First-principles data

- Cu₃Li (Cmmm, No. 65): DFT-r2SCAN theoretical density 7.06 g/cc, energy above the lowest-energy combination of other phases 29 meV atom⁻¹, cohesive energy 3.31 eV per atom, DOS at the Fermi level 0.29 per eV per atom
- SnPOF7 (Pbca), Si on P's site: the study of a defect (r2SCAN+rVV10, along one configuration coordinate) Huang–Rhys parameter S of the defect center 56.7, RT width of the acceptor PL band 1.003 eV
- delafossite CuGaO2 (R-3m), (01-12) surface: the study of adsorption in HSE06+D4 (starting from r2SCAN's structures) OH adsorption energy (HSE06+D4) 0.96 eV
- ternary skutterudite Ge₃Ir₂S₃: DFT-HSE06 computed bandgap 1.6 eV
- Tb2PtZn (Fm-3m): DFT-r2SCAN theoretical density 11.06 g/cc, energy above the lowest-energy combination of other phases 45 meV atom⁻¹, DOS at the Fermi level 0.43 per eV per atom
- MoSeS (P3̄m1, No. 164): r2SCAN+D4 E_exfol 20.2 meV/Å^2, exfoliation energy without dispersion correction 2.92 meV/Å^2
- WZr₃N₆ (Cmc2₁, No. 36): r2SCAN+rVV10 total magnetic moment per atom 0.0 μ_B/atom
- GaCsS₃ (P2₁/c, No. 14): r2SCAN+rVV10 total magnetic moment per atom 0.0 μ_B/atom
- Tc₅Si₃(112) surface (I4/mcm, No. 140): DFT-r2SCAN surface energy 2.3 J/m²
- ThHOCl (P3̄m1, No. 164): HSE06+D3 V/N 17 Å3/atom
- NiFe₃Si (C2/m, No. 12): DFT-r2SCAN B0 192 GPa
- TaThN₃ (Pnma, No. 62): DFT-HSE06 computed minimum vertical gap between the valence and conduction bands 1.36 eV, computed fundamental gap including spin–orbit effects 1.36 eV, theoretical density 11.25 g/cc, energy above the lowest-energy combination of other phases 276 meV atom⁻¹